- Co(tmeda)Cl adsorbed on Co/Si-terminated CoSi(100) precovered with 16.6 Si per nm², 1.56 nm² cell, tmeda: tetramethylethylenediamine: RPBE//rev-vdW-DF2 (remark: the same calculation in rev-vdW-DF2 missed its lab check on clean surfaces; an adsorbed state may be short-lived) formation energy (against Co(s), CH4(g), NH3(g), HCl(g) and H2(g)) 6.11 eV
- CH2OH adsorbed on Ru/Si-terminated CsCl-type RuSi(110): r2SCAN+rVV10//rev-vdW-DF2 (remark: the same calculation in rev-vdW-DF2 missed its lab check) formation energy (against CH4(g), H2O(g) and H2(g)) 1.41 eV
- Mo(111) with adsorbed BN(CH3)2: RPBE//rev-vdW-DF2 (remark: the same calculation in rev-vdW-DF2 missed its lab check) formation energy (against BH3(g), NH3(g), CH4(g) and H2(g)) 0.40 eV
- the Ir adatom on fcc Ir(311), ideal cut: RPBE (remark: not checked against measurements) formation energy (against the bulk) 0.47 eV
- interstitial O2 in amorphous InGaZnO_x (In:Ga:Zn = 1:1:2), mean for sites next to voids, Fermi energy at the conduction band edge, with respect to gaseous O2: HSE06 (relaxed in HSE06) (remark: a learned potential made the glass; not checked against measurements, and a related check on crystals missed; without dispersion) formation energy (charge 0) 0.97 eV, formation energy (charge -1) 0.36 eV, formation energy (charge -2) -0.20 eV
- SiFN(CH3)2/t-WSi2(112) (Si-terminated): RPBE//rev-vdW-DF2 (remark: the same calculation in rev-vdW-DF2 missed its lab check) formation energy (against CH4(g), NH3(g), SiH4(g), HF(g) and H2(g)) 0.82 eV
- N on O's site in amorphous In-Ga-Zn oxide (In:Ga:Zn = 2:1:3), at an O site originally bonded to Ga at 1.89 Å, In at 2.09 Å, In at 2.19 Å, Fermi level at the conduction band minimum, against ½N2 and ½O2: DFT-HSE06 (remark: a learned potential made the glass; not checked against measurements, and a related check on crystals missed; a single hole may be bound too weakly; one site in one model; may include the glass's own relaxation) formation energy (charge 0) 4.45 eV
- Ti(CH3)Cl(ads) on TiN(100) with N/Ti termination: RPBE//rev-vdW-DF2 (remark: the same calculation in rev-vdW-DF2 missed its lab check) formation energy (against Ti(s), CH4(g), HCl(g) and H2(g)) -0.44 eV
- CH3O adsorbed on Si-terminated C49-TiSi2(021) (axes a < c < b): r2SCAN+rVV10//rev-vdW-DF2 (remark: the same calculation in rev-vdW-DF2 missed its lab check) formation energy (against CH4(g), H2O(g) and H2(g)) -0.39 eV
- interstitial N2 in a-InGaZnO4, at a site beside a void where it rests at charge 0 as an N2 molecule, with N bonded to Zn at 2.20 Å, and N bonded to In at 2.60 Å, Fermi level at the conduction band minimum, against N2 gas: HSE06 (relaxed in HSE06) (remark: a learned potential made the glass; not checked against measurements; without dispersion; one site in one model) formation energy (charge 0) 1.84 eV
- Ni(CH2CHCH2)(ads) on NiAl(110) with Al/Ni termination: optB88-vdW//rev-vdW-DF2 (remark: the same calculation in rev-vdW-DF2 missed its lab check) formation energy (against Ni(s), CH4(g) and H2(g)) 2.93 eV
- Ru(cyclo[C(CHCH3)CHCHCHCHCH])/Ru(0001): rev-vdW-DF2 (remark: this method missed its lab check) formation energy (against Ru(s), CH4(g) and H2(g)) 6.68 eV
- Cp adsorbed on Rh(111): optB88-vdW//rev-vdW-DF2 (remark: the same calculation in rev-vdW-DF2 missed its lab check) formation energy (against CH4(g) and H2(g)) 3.69 eV
- SiBr2N(CH3)2 adsorbed on the Si-terminated (10-11) surface of hexagonal MoSi2: r2SCAN+rVV10//rev-vdW-DF2 (remark: the same calculation in rev-vdW-DF2 missed its lab check) formation energy (against CH4(g), NH3(g), SiH4(g), HBr(g) and H2(g)) -1.51 eV
- substitutional nitrogen impurity (N_O) in an amorphous oxide of Ga and Zn in the atomic ratio 2:1, O site, d(Ga–O) = 1.86, 1.92, 2.02 Å in the defect-free cell, E_F = E_CBM, chemical potentials from ½N2 and ½O2: DD-PBE0 (remark: a learned potential made the glass; not checked against measurements, and a related check on crystals missed; a single hole may be bound too weakly; one site in one model) formation energy (charge 0) 4.63 eV
- substitutional chlorine impurity (Cl_O) in an amorphous oxide of In and Ga in the atomic ratio 1:5, O site, d(Ga–O) = 1.83, 1.95, 1.95 Å in the defect-free cell, E_F = E_CBM, chemical potentials from ½Cl2 and ½O2: DD-PBE0 (remark: a learned potential made the glass; not checked against measurements; one site in one model) formation energy (charge +1) 2.59 eV, formation energy (charge -1) 2.63 eV
- Si2 surface species on an Al3Ti(110) slab with aluminum termination: optB88-vdW//rev-vdW-DF2 (remark: the same calculation in rev-vdW-DF2 missed its lab check) formation energy (against SiH4(g) and H2(g)) -0.11 eV
- Ti(C2H4)CpCl2 adsorbed on Al-terminated γ-TiAl(110): r2SCAN+rVV10//rev-vdW-DF2 (remark: the same calculation in rev-vdW-DF2 missed its lab check; the slab's lower magnetic state isn't used) formation energy (against Ti(s), CH4(g), HCl(g) and H2(g)) 3.88 eV
- atomic O adsorbed on Al-terminated θ-CuAl2(001) precovered with 10.9 O per nm², 1.46 nm² cell: r2SCAN+rVV10//rev-vdW-DF2 (remark: the same calculation in rev-vdW-DF2 missed its lab check on clean surfaces; the surface itself rearranges; the layer rearranges into a higher form than its reference, and a lower one may exist; the layer has a lower arrangement that the search missed; may include a further rebuilding of the surface) formation energy (against H2O(g) and H2(g)) -3.00 eV, change in adsorption energy from the clean surface (positive if weaker) -0.78 eV
- CH3C(CH)NH2 adsorbed on Co(0001): RPBE//rev-vdW-DF2 (remark: the same calculation in rev-vdW-DF2 missed its lab check) formation energy (against CH4(g), NH3(g) and H2(g)) 3.80 eV
- N on O's site in amorphous In-Zn oxide (In:Zn = 2:1), at an O site originally bonded to In at 2.10 Å, In at 2.18 Å, In at 2.26 Å, In at 2.26 Å, Fermi level at the conduction band minimum, against ½N2 and ½O2: DFT-HSE06 (remark: a learned potential made the glass; not checked against measurements, and a related check on crystals missed; one site in one model) formation energy (charge +1) 4.65 eV, formation energy (charge -1) 4.50 eV
- an interstitial O2 molecule in amorphous In-Ga-Zn oxide (In:Ga:Zn = 4:2:3), at a site beside a void where it rests at charge 0 as a triplet O2 molecule, with O bonded to no metal, and O bonded to In at 2.59 Å, Fermi level at the conduction band minimum, against O2 gas: HISS (remark: a learned potential made the glass; not checked against measurements, and a related check on crystals missed; without dispersion; one site in one model) formation energy (charge 0) 1.01 eV, formation energy (charge -2) -0.80 eV
- Al(CH3CH(CH2)CH3)2Cp adsorbed on the Al/Ir-terminated IrAl(110) surface: optB88-vdW//rev-vdW-DF2 (remark: the same calculation in rev-vdW-DF2 missed its lab check) formation energy (against Al(CH3CH(CH2)CH3)2Cp(g)) -3.00 eV, formation energy (against Al(s), CH4(g) and H2(g)) 7.66 eV
- an O vacancy near the interface of amorphous Al2O3 on amorphous SiO2, 3.7 Å into the amorphous Al2O3 from interface 1, at a site bonded to 3 Al, Fermi level at the VBM of amorphous Al2O3, against O2 molecules: DFT-HSE06 (remark: one site in one model; not checked against measurements) formation energy (charge +1) 3.62 eV, formation energy (charge 0) 6.19 eV